- monoclinic Ca₂Sc₃Se₆ (space group C2/m): r2SCAN Sc–neighbour distance averaged over the 6 closest atoms 2.736 Å